Computed values

(Co0.75Pd0.25)2MnAl in Fm-3m, No. 225, random-alloy phase | r2SCAN meta-GGA | mixing energy: -0.7 meV/atom | interaction parameter: -0.007 eV per shared site | net spin moment: 1.17 μB/atom | density: 7.57 g/cm³ | volume above Vegard's law: 1.4 %
LaAuGe0.25Sn0.75 in P63mc, random alloy | r2SCAN meta-GGA | mixing energy: 8.5 meV/atom | interaction parameter: 0.136 eV per shared site | density: 9.51 g/cm³ | volume above Vegard's law: 0.1 %
AgIn0.5Sc0.5O2 in R-3m, random alloy | r2SCAN meta-GGA | mixing energy: 15.6 meV/atom | interaction parameter: 0.250 eV per shared site | density: 6.38 g/cm³ | volume above Vegard's law: 0.2 %
Mg0.889Zn0.111Se in F-43m, random alloy | r²SCAN+rVV10 | mixing energy: 5.3 meV/atom | interaction parameter: 0.107 eV per shared site | density: 3.50 g/cm³ | volume above Vegard's law: 0.0 %
LaV0.5Co0.5O3 in Pnma, No. 62, random-alloy phase | r²SCAN+U | mixing energy: -69.9 meV/atom | interaction parameter: -1.397 eV per shared site | net spin moment: 0.00 μB/atom | density: 6.60 g/cm³ | volume above Vegard's law: 1.1 %
Y0.25Sn0.75MgCu4 in F-43m, No. 216, random-alloy phase | r2SCAN meta-GGA | mixing energy: 18.4 meV/atom | interaction parameter: 0.588 eV per shared site | density: 7.40 g/cm³ | volume above Vegard's law: 0.5 %
(Ga0.625Rh0.375)2Se3 in Cc, No. 9, random-alloy phase | r2SCAN meta-GGA (remark: The cell didn't keep the structure that is given, since its atoms moved up to 0.9 Å from their sites, so its values are those of a distorted form) | mixing energy: 98.7 meV/atom | interaction parameter: 1.052 eV per shared site | net spin moment: 0.01 μB/atom | density: 5.61 g/cm³ | volume above Vegard's law: 1.4 %
ZnGe0.5Si0.5As2 in I-42d, No. 122, random-alloy phase | r2SCAN meta-GGA | mixing energy: 1.0 meV/atom | interaction parameter: 0.015 eV per shared site | density: 5.01 g/cm³ | volume above Vegard's law: 0.0 %
Co2MnSi0.25Sn0.75 in Fm-3m, No. 225, random-alloy phase | r2SCAN meta-GGA | mixing energy: 18.9 meV/atom | interaction parameter: 0.404 eV per shared site | net spin moment: 1.27 μB/atom | density: 8.87 g/cm³ | volume above Vegard's law: 0.1 %
Au3In0.25Sc0.75 in Pmmn, No. 59, random-alloy phase | r2SCAN meta-GGA | mixing energy: 6.6 meV/atom | interaction parameter: 0.140 eV per shared site | density: 15.02 g/cm³ | volume above Vegard's law: 0.0 %
Y2O2.812Se0.188 in Ia-3, random alloy | r2SCAN meta-GGA | mixing energy: 91.4 meV/atom | interaction parameter: 2.599 eV per shared site | density: 5.05 g/cm³ | volume above Vegard's law: -0.1 %
Cd0.5Mg0.5GeAs2 in I-42d, No. 122, random-alloy phase | r²SCAN+rVV10 | mixing energy: -0.3 meV/atom | interaction parameter: -0.005 eV per shared site | density: 4.90 g/cm³ | volume above Vegard's law: 0.0 %
(Ag0.375Cu0.625)2ZnSiS4 in Pc, No. 7, random-alloy phase | r2SCAN meta-GGA | mixing energy: 12.0 meV/atom | interaction parameter: 0.205 eV per shared site | density: 4.18 g/cm³ | volume above Vegard's law: -0.1 %
RhAl0.5Zn0.5 in Pm-3m, No. 221, random-alloy phase | r2SCAN meta-GGA | mixing energy: -55.8 meV/atom | interaction parameter: -0.446 eV per shared site | density: 9.37 g/cm³ | volume above Vegard's law: -0.3 %
YNb0.9Ta0.1O4 in C2/c, No. 15, random-alloy phase | r2SCAN meta-GGA | mixing energy: 0.1 meV/atom | interaction parameter: 0.008 eV per shared site | density: 5.73 g/cm³ | volume above Vegard's law: 0.0 %
Al0.25Ti0.75B2 in P6/mmm, No. 191, random-alloy phase | r2SCAN meta-GGA | mixing energy: 22.9 meV/atom | interaction parameter: 0.366 eV per shared site | density: 4.20 g/cm³ | volume above Vegard's law: -0.2 %